DFT results

SrTiO3 (space group P4mm) by DFT (LDA) => calculated band gap 1.80 eV [experiment: SrTiO3 (perovskite): band gap = 3.2 eV (approximate value)]
yttrium scandium indium nitride (YSc4In3N8) (space group Pm), +2% biaxial strain in the (001) plane, other dimensions held by DFT-PBE => calculated band gap 1.15 eV
ZrTiIr4 (space group F-43m), at 20 GPa by DFT-PBEsol => volume 15.1 Å³/atom
Sc3Al2InN6 (space group P-1), P-1 order with 36% unlike pairs by DFT-PBEsol => energy relative to the Cm order -6.948 meV/atom
strontium titanium niobium oxide (Sr2TiNbO6) (space group P4/mmm) by DFT-r2SCAN => density of states within about 0.2 eV of the Fermi level 0.204 states/eV per atom
hafnium tantalum silicide (HfTaSi2) (space group Cmmm) by DFT-PBE => formation energy -0.33 eV/atom
tin lead sulfide (SnPbS2) (space group P4/nmm) by PET-OMAD-S (machine-learned potential) => volume 24.7 Å³/atom
rubidium gold telluride (RbAuTe2) (space group P63/mmc) by DFT-r2SCAN => volume 33.5 Å³/atom
magnesium zinc selenide (MgZn2Se3) (space group Immm) by PET-OMAD-S (machine-learned potential) => volume 19.0 Å³/atom
lithium manganese chromium oxide (Li2MnCr3O8) (space group P63mc) by DFT-PBEsol => largest spin moment on one atom 3.180 μB
rock-salt GeC (space group Fm-3m) by PBE+D3(BJ) => volume 10.2 Å³/atom
zinc chloride (ZnCl2), free-standing 2D crystal, +1% biaxial strain in its plane by PET-MAD-S 1.6 (machine-learned potential) => lowest optical phonon at the zone centre (negative if imaginary) 120.7 cm⁻¹
La5Pb3C (space group P63/mcm) by DFT-r2SCAN (remark: without LO-TO splitting) => highest zone-center phonon 429 cm-1
ferroelectric NaNO2, -1.6% uniaxial strain along [001] by HSE06@PBE => calculated smallest direct gap 4.613 eV [experiment: unstrained NaNO2 (Imm2): optical gap = 3.14 eV (293 K)]
intermetallic Ru2PtNi (space group P2/m), at 3 GPa by DFT-PBE => lattice constant a 4.585 Å, lattice constant b 2.682 Å, lattice constant c 4.635 Å, density 14.04 g/cm³, mean distance to the nearest neighbour 2.656 Å, shortest distance from Ni to its first shell of neighbours 2.656 Å
HgBe2SeTe2 (space group I-4m2) by DFT-PBE => elastic constant C13 39.70 GPa, elastic constant C33 82.51 GPa, elastic constant C44 33.47 GPa, Poisson's ratio (Hill average) 0.279, longitudinal speed of sound in a polycrystal 3.791 km/s, transverse speed of sound in a polycrystal 2.100 km/s